{"compound": "ordered NbReSe₃.₅Te₀.₅", "space_group": "Pm, #6", "system": "(001) plane strained biaxially by +1.5%", "method": "PBE+D3(BJ)", "volume per atom [A^3/atom]": 21.1}
{"compound": "In₂GaAs₂P₅", "space_group": "R3m, #160", "method": "PET-OMat-S (machine-learned potential)", "remark": "without LO-TO splitting", "highest phonon wavenumber at q = 0 (without LO–TO splitting) [cm⁻¹]": 356}
{"compound": "ordered In₀.₇₅Ga₀.₂₅Se", "space_group": "P3m1, #156", "system": "+2% uniaxial deformation along [112̄0], cell otherwise fixed", "method": "PBE+D3(BJ)", "remark": "doubtful: the gap is so narrow that the bands may be inverted", "hole conductivity effective mass (directional harmonic mean) [mₑ]": 0.089}
{"compound": "PdNb2S3Se3", "space_group": "Cm", "system": "+1.6% uniaxial strain along [010]", "method": "PBE+D3(BJ)", "calculated bandgap [eV]": 0.00}